Task: estimate the GGA-PBEsol result for orthorhombic AlB2PAs2 [Imm2, no. 44].
Answer: isotropic shear modulus μ (Hill approximation) 82.63 GPa, VRH-averaged elastic modulus E 200.3 GPa, isotropic Poisson ratio (VRH) 0.212, polycrystalline longitudinal sound velocity 7.458 km s⁻¹, S-wave velocity of the polycrystalline material 4.507 km s⁻¹ and θD from elastic constants 593.5 K

Q: What does r²SCAN give for the (110) surface of Hf2Zn2Ga [Cmmm] (4.0 Å film)?
A: The E_vac − EF is 4.16 eV.

Task: estimate the GGA-PBEsol result for the (100) surface of BaPt2Zn2 [I4/mmm] (6.5 Å film).
Answer: E_vac − EF 3.67 eV

Task: estimate the LDA result for the (11-20) facet of hexagonal Ta2NbVN4 [P-6m2, no. 187] (slab thickness = 5.8 Å).
Answer: total magnetic moment per atom 0.09 μB/atom

Q: What does HSE give for La substituting for K in KAg2 [P63/mmc] (1 in 12)?
A: The density of states N(E) averaged over approximately EF ± 0.4 eV is 0.299 states/eV per atom.

Q: What does r2SCAN+rVV10 give for the (110) facet of tetragonal YScPd2 [P4/mmm, no. 123] (slab thickness = 9.5 Å)?
A: The E_vac − EF is 3.36 eV.

Task: estimate the LDA result for rhombohedral CsRbScAgF6 [R3, no. 146].
Answer: average volume per atom 16.1 Å^3/atom

Q: What does PBEsol+SOC give for neutral interstitial hydrogen (H_i) in trigonal RbScS2O8 [P-3, no. 147] (36-atom host supercell)?
A: The cell spin magnetic moment is 1 μB and the magnitude of the largest atomic orbital magnetic moment is 0.000 μB.

Task: estimate the HSE result for monoclinic Sr2Pb4TeSe5 [C2/m, no. 12].
Answer: density 6.840 g/cm3, average nearest-neighbor distance ⟨dNN⟩ 3.119 Å, cell parameter a 23.08 Å, b lattice parameter 4.434 Å, c 7.680 Å and conventional unit cell angle β 109.4 °

Q: What does r2SCAN+SOC give for the (101) facet of tetragonal NbAu2Zn3 [P4/mmm, no. 123] (slab thickness = 11.1 Å)?
A: The E_vac − EF is 4.69 eV.

Q: What does LDA give for the (10-10) surface of MoVC2 [P-3m1] (12.4 Å film)?
A: The E_vac − EF is 4.85 eV.

Q: What does GGA-PBEsol give for the (010) facet of orthorhombic Ga2AsSb [Pmn2_1, no. 31] (slab thickness = 16.7 Å)?
A: The conduction band minimum below the vacuum level is 4.31 eV.

Q: What does r2SCAN+rVV10 give for a neutral fluorine vacancy defect (Va_F) in cubic vanadium(III) fluoride [Pm-3m, no. 221] (32-atom cell, F-rich growth conditions)?
A: The defect formation energy is 4.97 eV.

Task: estimate the HSE result for the (001) surface of IrRh2 [I41/amd] (22.8 Å film).
Answer: E_vac − EF 5.50 eV

Q: What does r²SCAN give for the (11-20) surface of TiMo3Ga2C2 [P3m1] (7.6 Å film)?
A: The surface energy per unit area is 2.43 J/m2.

Q: What does r2SCAN+D3(BJ)-ATM give for the (010) facet of monoclinic LuYO4 [Cm, no. 8] (slab thickness = 3.6 Å)?
A: The VBM depth below vacuum is 4.97 eV.